First-principles data

formula  system  functional  remark  initial-state O 1s binding-energy shift (relative to its element's mean in the defect-free film) [eV]  initial-state O 1s binding-energy shift (relative to the same atom without the defect) [eV]
a-InGaZnO (In:Ga:Zn = 1:3:2)  O atom (bonded to 2 In and 2 Ga; 4.00 Å from the defect) at interstitial H (charge -1; as a hydroxyl; nearest metals Zn at 2.6 Å, Zn at 2.7 Å, Ga at 2.7 Å, In at 2.8 Å and Ga at 2.9 Å)  r2SCAN  not checked against measurements; a learned potential made the glass; metals trap two of the electrons, and in HSE06 such forms are almost never as stable as charge +1; without the cell's charged background, about 0.2 eV higher per unit of positive charge; with the core hole its sign may differ  0.56  -0.01
a-InGaZnO (In:Ga:Zn = 2:3:1)  O atom (bonded to 1 In and 2 Ga; 2.47 Å from the defect) at an O vacancy holding one H (charge -1; as H on metal; the missing O was bonded to 2 In and 1 Ga; nearest metals In at 1.6 Å, Ga at 2.4 Å, In at 2.4 Å, Ga at 2.8 Å and Zn at 3.1 Å)  r2SCAN  not checked against measurements; a learned potential made the glass; metals trap two of the electrons, and in HSE06 such forms are almost never as stable as charge +1; without the cell's charged background, about 0.2 eV higher per unit of positive charge; with the core hole its sign may differ  0.07  0.36